BaCuCr$_{2}$O$_{8}$ (P$\bar{1}$, no. 2) by r²SCAN shifted to the HSE06 gap → n(0) 2.11, high-frequency dielectric constant 4.47, RI at 589 nm 2.18, long-wavelength birefringence 0.111, birefringence at a wavelength of 589 nm 0.130, Abbe number V$_{d}$ 21